First-principles data

formula & system & method & remark & result \\
\hline
low-density amorphous structure of InGaZnO₄ at 4.75 grams per cubic centimetre & O atom (bonded to 2 In and 1 Ga at 1.90 to 2.12 Å), melt-quench model no. 4, without defects & LAK on r²SCAN geometries & such values missed their lab check; a learned potential made the glass & C_Q(¹⁷O) 5.25 MHz \\
amorphous In-Ga-Zn oxide (In:Ga:Zn = 1:3:2) & O atom (bonded to 1 Ga and 2 Zn at 1.85 to 1.93 Å), defect-free, quenched sample 2 & r2SCAN meta-GGA & such values missed their lab check; a learned potential made the glass & C_Q(¹⁷O) 4.13 MHz; asymmetry parameter η of the electric field gradient tensor 0.86 \\
cleavage of free Mo(CO)₅(N₂)⁺ into Mo(CO)₅ and N₂ with the charge remaining on Mo(CO)₅ & - & ωB97M-V//ωB97X-D3(BJ) & not checked against measurements; far from the other functionals & dissociation energy (T = 0 K) 0.89 eV \\
Cu₂O(100) surface bearing 5.6 bridging OH groups per nm², representing the native oxide of copper & bis(dimethylamino)dimethylsilane adsorbed, simulation cell cross-section 1.43 nm² & r²SCAN+rVV10 & - & Δμ per cell on adsorption (positive for positive end outward) 0.49 e Å; zero-point vibrational energy correction to E_ads 0.07 eV; adsorption entropy from harmonic vibrational frequencies at 250 °C and 1 bar -215 J/(mol K) \\
amorphous In-Ga-Zn oxide (In:Ga:Zn = 1:2:1) & O atom (bonded to 3 In and 1 Ga; 3.81 Å from the defect) at interstitial H (charge +1; as a hydroxyl; nearest metals Zn at 2.5 Å, Zn at 2.5 Å, Zn at 2.5 Å, Ga at 3.2 Å and Ga at 3.2 Å) & r2SCAN meta-GGA & not checked against measurements; a learned potential made the glass; without the cell's charged background, about 0.2 eV higher per unit of positive charge; with the core hole its sign may differ & initial-state chemical shift of the O 1s binding energy from its mean in the defect-free film 0.39 eV; initial-state ΔBE(O 1s) vs. the same atom without the defect 0.06 eV \\
SiHF₃* dissociation to SiHF₂* + F* at the (0001) surface of ruthenium & - & harmonic transition-state theory on r²SCAN+rVV10//rev-vdW-DF2 & the same calculation in rev-vdW-DF2 missed its lab check on barriers; the path may rise further; it probably has a faster way to split; only an estimate, as no saddle converged & base-10 logarithm of the forward reaction rate constant in s⁻¹ at 200 °C 6.0; base-10 logarithm of the forward reaction rate constant in s⁻¹ at 300 °C 7.1; base-10 logarithm of the forward reaction rate constant in s⁻¹ at 400 °C 7.8; log10(k_rev/s⁻¹) at 300 °C, per site at unit coverages -0.6; log10 of the reaction probability per incident gas molecule at 300 °C -5.4 \\
porous OSG (SiCOH) with CH3/Si = 2/3 (Si₂₇C₁₈O₄₅H₅₄ cell) & reaction Si-CH3 + H2O → Si-OH + CH4 of one molecule with one Si-CH3 bond, avg. over 3 typical bond sites & PBE0-D3(BJ) on r²SCAN+rVV10 geometries & barely checked against measurements; the glass is a bond-switching model; probably about 0.2 eV too low, to judge by coupled cluster on molecules & reaction barrier measured from the free molecule and the empty glass 1.97 eV; energy barrier relative to the most stable pre-reaction complex at the bond 2.29 eV \\
Ge(100)-(2×1), with one SH and one H on each dimer, and every SH on the same side of the row & surface S atom (bonded to Ge, and to Si of the adsorbate; accepting an H bond from S; 0.1 Å below the adsorbate-free surface's top heavy atom) beside the adsorbed product of the step S-H* + SiMe3(NMe2) → S-SiMe3* + HNMe2, coverage 0.78 per nm² & r²SCAN on r²SCAN+rVV10 geometries & the product may have lower forms & Bader charge on S in the ground state -1.06 e; S Bader charge (core-hole state, incl. hole charge) -0.66 e \\
hydroxylated m-ZrO₂(1̄11) with 4.5 bridging OH/nm² & reaction O-[C4H12NSi]* + Zr(NMe2)4 → O-Zr(NMe2)3* + [C4H12NSi]NMe2* (Zr(NMe2)4 = tetrakis(dimethylamido)zirconium) at a full inhibitor layer of bis(dimethylamino)dimethylsilane (bound by SiMe2(NMe2)2 + H* → SiC4H12N* + C2H7N; 2.3 per nm²), less one molecule per cell,, A = 1.33 nm², P = 10 Pa & transition-state theory on ωB97M-V//r²SCAN+rVV10 & not checked against measurements; an unconfirmed saddle; with estimated vibrations & log10 of the first-order rate constant for reaction of the adsorbed species, in s⁻¹, at 250 °C -26.5 \\
free-standing HfO₂ slab (parent phase: tetragonal P42/nmc, orientation: (100), cation layers: 8) & indices for (a, b, c) = (3.6, 3.6, 5.2) Å, 2 H₂O(ads) per 37 Å² on each side & r²SCAN on r²SCAN+rVV10 geometries & not checked against measurements & E_form from bulk monoclinic P21/c and free molecular H₂O at 0 K 186.3 meV per cation; total energy of the corresponding bulk phase relative to the bulk m-phase (P21/c) 147.5 meV per cation \\
Si substituting for Al at the coincidence interface of RuAl(110) with Si-terminated 3C-SiC(111) & most stable site, one solute atom per 1.64 nm², matched at 13:20 surface cells, rotated by 16.1°, SiC strained by 0.8% and -1.3% & r2SCAN meta-GGA & an idealized interface, with no sites tried inside the SiC; the host has moments that may be an artifact & shortest Si–Ru interatomic distance involving the solute 2.39 angstrom; d_min(Si-Si) at the solute 2.52 angstrom; shortest Si–Al interatomic distance involving the solute 2.91 angstrom; Bader charge of solute Si 0.35 e; Hirshfeld magnetic moment of the Si solute 0.00 μB; atomic volume of the Si solute (Voronoi) 13.1 Å³ \\
gaseous BBr2 & name: boron dibromide & CCSD(T)//ωB97X-D3(BJ) & not checked against measurements & vertical ionization energy 8.37 eV; electron affinity (vertical) 0.93 eV; adiabatic electron affinity (AEA) 1.71 eV; vertical photodetachment energy of the anion 2.55 eV \\